Computed values

Compound & Space group & System & Method & Result \\
\hline
Au$_{3}$In & Pmmn & - & LDA & electronic density of states near the Fermi level (within about 0.2 eV) 0.308 states/eV per atom \\
Co$_{2}$ZrSi$_{2}$ & I4/mmm & - & PBE & electronic density of states near the Fermi level (within about 0.2 eV) 0.504 states/eV per atom \\
(110) TiMoFe$_{2}$ surface & P4/mmm & 8.3 Å thin film & PBE & electronic density of states near the Fermi level (within about 0.2 eV) 1.145 states/eV per atom; spin polarization ratio near the Fermi energy -12.90 %; maximum local spin moment 1.307 Bohr magnetons \\
MnFeP2S6 & C2 & - & LDA & electronic density of states near the Fermi level (within about 0.2 eV) 0.861 states/eV per atom; spin polarization ratio near the Fermi energy -16.08 %; maximum local spin moment 3.715 Bohr magnetons \\